Au1 Bi1 Hf1 Te4 (Cm, #8) was studied in r2SCAN+rVV10, where its net spin moment equals 0.00 Bohr magnetons per atom.
Within r2SCAN+U, Mn13 O24 P2 (I-4c2, #120) is found to have a net spin moment of 1.36 Bohr magnetons per atom.
Within r²SCAN, In4 O5 W1 (I4, #79) is found to have a net spin moment of 0.00 Bohr magnetons per atom.
B2 N6 Si3 (R-3c, #167) was studied in r²SCAN, where its net spin moment equals 0.00 Bohr magnetons per atom.